We ran r2SCAN on RhNiYGe2 (I-4m2) and found that its Drude plasma energy ħΩ_p is 3.84 eV, its Fermi-surface rms average of vF is 4.71 ×10⁵ m/s, its product of resistivity and mean free path is 17.7 ×10⁻¹⁶ Ω m², its minimum unscreened plasma frequency is 3.26 eV, its maximum plasma frequency is 4.80 eV and its product of bulk resistivity and mean free path (ρ0λ) along the optimal axis is 13.2 ×10⁻¹⁶ Ω m².

When EuSc3B4O12 (C2/c) is calculated with HSE06, the calculated minimum direct band gap is 2.52 eV.

We ran r2SCAN on Pd2RaS4 (P21/m) and found that its E_above_hull is 0.0 meV per atom, its cohesive energy is 4.05 eV/atom, its ρ is 5.80 g/cm³ and its energy of formation including the spin-orbit interaction is -0.982 eV/atom.

When FeLiBO3 (P1) is calculated with r²SCAN+U, the average electron effective mass is 0.88 m_e.

When Pd3BaAs2 (C2/m) is calculated with r2SCAN, the colour parameter L* is 73, the color coordinate a* is 2, the color parameter b* is 5 and the chroma C* is 6.

We ran r2SCAN on 119Sn Mössbauer spectroscopy of Sn2RhSr (Cmcm) and found that its δ(Sn) relative to CaSnO3 or SnO2 is 1.93 mm/s, its ΔEQ(Sn) is -1.08 mm/s, its principal component of the electric field gradient at the tin site is 12.8 ×10²¹ V/m² and its electric field gradient asymmetry η at the tin nucleus is 0.34.

When Sr2Au4InAl3 (P-4m2) is calculated with r2SCAN, the electronic DOS at the Fermi energy is 0.43 per eV per atom.

When ZrPd2Ge (Cmcm) is calculated with r2SCAN, the occupation n_4d per Pd atom is 9.2, the occupied Pd 4d band centre relative to EF is -3.75 eV, the occupation n_4d per Zr atom is 2.9, the occupied Zr 4d band centre relative to EF is -2.53 eV, the occupation n_4s per Ge atom is 1.4 and the occupied Ge 4s band centre relative to EF is -9.50 eV.